First-principles data

[rev-vdW-DF2//r2SCAN+rVV10] MoF6 adsorbed on bare β-Ga2O3(010), coverage 0.73 per nm², intact (remark: not checked against measurements; partly dissociated, with a bond stretched by over 18%; the surface is metastable, as it has a lower form; at best metastable, as a reacted form is lower in r2SCAN+rVV10; a bond of the surface opens): energy of adsorption, negative when adsorption is favorable = -2.32 eV
[RPBE on rescaled rev-vdW-DF2 geometries] single Ge-for-Ru substitution 1.3 Å under the terminating Al plane of RuAl(100) (remark: the same calculation in rev-vdW-DF2 missed its lab check on pure metals; metastable, as the impurity lies lower away from the site): energy to replace one ruthenium atom with germanium using the elemental solids as reservoirs = 1.87 eV, E_seg (vs. equivalent site 4.3 Å deep, negative when this site is preferred) = 0.93 eV